DFT results

compound & space group & theory & net spin moment [μB per atom] \\
\hline
CaCoOS & Cmc2$_{1}$ & hybrid DFT (HSE06) & 0.0 \\